Computed values

r2SCAN+rVV10 run on clean c-TaN(100), distorted, trimethoxy(propyl)silane adsorbed, surface cell area 1.54 nm² (remark: a structure isn't fully relaxed; the ideal slab's distortion is peculiar to this cell) finished: nearest-neighbour distance from the molecule's Si to surface N = 1.74 Å, nearest-neighbour distance from the molecule's O to surface Ta = 2.19 Å, max. Δd/d0 of the molecule's Si-O bonds on adsorption = 15 %, Bader charge of the adsorbate = 0.00 e